compound & space group & method & result \\
\hline
La2OsO5 & I4/m & DFT (PBE) & volume 15.3 Å³ per atom \\
TaVO5 & P4/n & r2SCAN meta-GGA & formation energy -2.81 eV per atom \\
KScP2O6 & P6_3/mmc & r2SCAN meta-GGA & density 2.83 g/cm³; energy above competing phases 58 meV/atom; cohesive energy 5.62 eV/atom \\
Mn2CrVTe4 & C2/c & a test of r2SCAN's magnetic order (no splitting calculated) & mean altermagnetic splitting in HSE06 0.000 eV \\